Crystal & Symmetry & Case & Method & Result \\
\hline
ScBiBa2O6 & Fm-3m, No. 225 & - & DD-r2SCANH with spin-orbit coupling & excess of the smallest direct bandgap over the fundamental bandgap at the DD-r2SCANH level 0.06 eV \\
Nd3LuN4 & P4/mmm & temperature: 600 & a constant relaxation time in r2SCAN with spin-orbit coupling & thermopower of the undoped material at 600 K -75 μV K⁻¹ \\
BeK2F4 & Pnma, No. 62 & - & r2SCAN+rVV10 & ρ_calc 2.78 g/cm³; energy relative to competing phases -35 meV per atom; atomisation energy per atom 4.69 eV per atom \\
CaLi3C2 & P-1, No. 2 & - & DFT (r2SCAN) & ρ_calc 1.46 g/cm³; energy relative to competing phases 91 meV per atom; atomisation energy per atom 3.72 eV per atom; N(EF) 0.26 per eV per atom \\
Cr3AlN4 & Pm-3m, No. 221 & - & DFT (r2SCAN) & maximum local magnetic moment 2.37 μ_B; μ0M 0.00 T; energy gain of the FM state over the most stable alternative spin configuration -215 meV per magnetic atom \\
NdNi2As2 & P4/nmm & - & PBEsol, Reuss's bound at 300 K & PBEsol Reuss bulk modulus KR at 300 K 128.6 GPa \\
Li4Ge4Te3Se3 & Cm, No. 8 & - & hybrid DFT (HSE06) & calculated Eg 1.21 eV \\
CaCdO2 & R-3m & - & DFT (r2SCAN) & average electron effective mass 0.32 m₀ \\
YBC & Pnnm, No. 58 & - & DFT (r2SCAN) & total magnetic moment per atom 0.00 μB/atom \\
CuSrSi & P-6m2, No. 187 & - & DFT (r2SCAN) & smallest principal value of ħω_p 1.68 eV; solar absorption efficiency of a flat surface 40 %; plasmonic FOM (−Re ε/Im ε) at 800 nm 0.66; R at 800 nm 62 %; visible light transmittance of a film 10 nm thick 50 %; reflectivity difference ΔR between polarisations at λ = 800 nm 46 points \\
Al2CeBaO6 & P4/mmm, No. 123 & - & DFT (r2SCAN) & total magnetic moment per atom 0.00 μB/atom \\
Ga3SrGe & I4mm, No. 107 & - & DFT (r2SCAN) & mean atomic volume 21.5 A^3/atom \\
Hg3AuCaCs & P6/mmm, No. 191 & - & DFT (r2SCAN) & total magnetic moment per atom 0.00 μB/atom \\
CuKCl2 & I4/mcm, No. 140 & - & DFT (r2SCAN) & total magnetic moment per atom 0.00 μB/atom \\
AgPt3Zr2Sb3 & Imm2, No. 44 & - & r2SCAN+rVV10 & energy relative to competing phases 27 meV per atom \\
RuZr2Si2 & P4/mbm, No. 127 & - & DFT (r2SCAN) & enthalpy of formation -0.96 eV per atom \\
Rh2NaAs2 & I4/mmm, No. 139 & - & DFT (r2SCAN) & ρ_calc 6.54 g/cm³; energy relative to competing phases -34 meV per atom; atomisation energy per atom 4.16 eV per atom; N(EF) 0.30 per eV per atom \\
NaNbTe2 & P63/mmc & - & r2SCAN+rVV10 & enthalpy of formation -0.75 eV per atom \\
ScI3 & R-3 & - & a calculation of effective masses (r2SCAN on HSE06+D3's structure, without spin-orbit coupling) & mean hole effective mass mh* 0.90 m₀; DOS effective mass of electrons mde 6.33 m₀; minimum directional electron effective mass 1.63 m₀; electron effective mass in the heaviest direction 6.36 m₀; CB to CB+1 separation ΔE at the CBM k-point 0.14 eV; valence-band DOS effective mass 1.55 m₀ \\
AsTeCl & P2_1/c, No. 14 & - & r2SCAN+D4 & total magnetic moment per atom 0.00 μB/atom \\
MoMgSr2O6 & I4/m, No. 87 & - & DFT (r2SCAN) & DOS effective mass of electrons mde 2.77 m₀; minimum directional electron effective mass 0.92 m₀; electron effective mass in the heaviest direction 1.63 m₀; CB to CB+1 separation ΔE at the CBM k-point 1.00 eV; valence-band DOS effective mass 8.23 m₀; hole effective mass in the lightest direction 1.35 m₀ \\
Bi2CdTa2O9 & I4/mmm & - & DFT (r2SCAN) & maximum eigenvalue of the hole effective-mass tensor 36.09 m₀; energy separation between the highest and second-highest valence bands at the VBM k-point 0.48 eV; minimum energy separation to the next conduction band for states near the CBM 0.60 eV; minimum VB1–VB2 splitting over states near the VBM 0.33 eV \\
K2TeI2Cl4 & C2/m & - & r2SCAN+rVV10 & enthalpy of formation -1.23 eV per atom \\
Bi2RuHf6 & P-62m, No. 189 & - & DFT (r2SCAN) & mean atomic volume 21.8 A^3/atom \\